When a near-interface Hf-O bond (regular, non-defective) in the HfO₂/GaN(0001) stack (1.4 Å into the amorphous HfO2 from interface 1, the Ga face, (0001), of GaN against HfO2, total charge 0, reaction: among the atoms of Hf-O + H2, a step that breaks H-H and forms O-H, Hf-H and Hf-H) is calculated with HSE06 (remark: one path at one site in one model; not checked against measurements), the energy of the reaction-path starting point relative to the neutral site and H₂ at infinite separation is 1.27 eV and the final-state energy on the reaction path, measured from the unreacted neutral site and isolated H₂ is 1.14 eV.
When a vacant O site near the interface of SiO₂ on 4H-SiC (0001) and (000-1) (5.6 Å into the amorphous SiO2 from interface 2, the C face, (000-1), of 4H-SiC against SiO2, total charge 0, reaction: Si-Si + H2 → Si-H + H-Si) is calculated with r²SCAN (remark: one path at one site in one model; not checked against measurements), the energy of the reaction-path starting point relative to the neutral site and H₂ at infinite separation is 0.02 eV, the apparent activation energy relative to the separated neutral site and gas-phase H₂ is 2.46 eV and the final-state energy on the reaction path, measured from the unreacted neutral site and isolated H₂ is -0.42 eV.
We ran r²SCAN on an intact Si-O bond near the HfO₂/Si interface on the (001) face (0.4 Å into the Si from interface 1, the upper (001) face of Si against HfO2, total charge 0, reaction: Si-O + H2 → Si-H + H-O) (remark: one path at one site in one model; not checked against measurements) and found that its energy of the reaction-path starting point relative to the neutral site and H₂ at infinite separation is 0.41 eV, its apparent activation energy relative to the separated neutral site and gas-phase H₂ is 2.55 eV and its final-state energy on the reaction path, measured from the unreacted neutral site and isolated H₂ is 2.44 eV.
We ran r²SCAN+rVV10 on V_O near the a-Y₂O₃/a-SiO₂ interface (0.7 Å into the amorphous Y2O3 from interface 1, total charge 0, reaction: the O vacancy + H2 → 2 H on its cations) (remark: one path at one site in one model; the H2 is bound to the site; the start is hardly a minimum; not checked against measurements) and found that its energy of the reaction-path starting point relative to the neutral site and H₂ at infinite separation is 0.69 eV.